Computed values

PBE gives AuBS₂ (space group I4̄2d) a hole conductivity effective mass (directional harmonic mean) of 0.665 m0.

r²SCAN predicts that Ge₂HfZrO₆ (space group P4mm) has a hole conductivity effective mass (directional harmonic mean) of 0.747 m0.

PBE gives KLaZr₂O₆ (space group I4̄2m) (-0.8% biaxial strain in the (001) plane) a hole conductivity effective mass (directional harmonic mean) of 1.355 m0, an energy difference ΔE with respect to the unstrained lattice of 1.690 meV/atom and an average in-plane stress (tensile positive) of -2.178 GPa.

PBEsol gives Hf2SnGeO8 (space group Cm) (remark: doubtful) a hole conductivity effective mass (directional harmonic mean) of 5.110 m0.

PBE+D3(BJ) predicts that BiSbS3 (space group C2) (+2.4% biaxial strain in the (100) plane) (remark: doubtful: it relaxed to a cell whose proportions differ from the given one's by over 8%) has a hole conductivity effective mass (directional harmonic mean) of 0.694 m0, an energy difference ΔE with respect to the unstrained lattice of 5.845 meV/atom and an average in-plane stress (tensile positive) of 1.531 GPa.

mBJ predicts that B₃N₂P (space group Imm2) (+1.6% uniaxial strain along [100], other dimensions held) (remark: doubtful) has a hole conductivity effective mass (directional harmonic mean) of 0.454 m0.

PBE+D3(BJ) predicts that InVP₂Cl₂ (space group Pm) (remark: doubtful: the gap is so narrow that the bands may be inverted) has a hole conductivity effective mass (directional harmonic mean) of 0.577 m0.

PBE+D3 gives CuAu-ordered Ga₂PAs (-1.6% biaxial strain in the (001) plane) a hole conductivity effective mass (directional harmonic mean) of 0.133 m0, an energy difference ΔE with respect to the unstrained lattice of 5.157 meV/atom and an average in-plane stress (tensile positive) of -2.081 GPa.

r2SCAN+D3(BJ) predicts that Cd₅HgS₂Se₄ (space group P3m1) has a hole conductivity effective mass (directional harmonic mean) of 0.241 m0.

PBEsol predicts that LiBiWO6 (space group Imma) (on the lattice of LiSbWO6) has a hole conductivity effective mass (directional harmonic mean) of 2.284 m0.

PBEsol gives Sr₂ZrHfO₆ (space group P4/mmm) (remark: doubtful) a hole conductivity effective mass (directional harmonic mean) of 1.223 m0.

mBJ predicts that Y₂SiGeO₇ (space group Cm) (remark: doubtful) has a hole conductivity effective mass (directional harmonic mean) of 3.594 m0.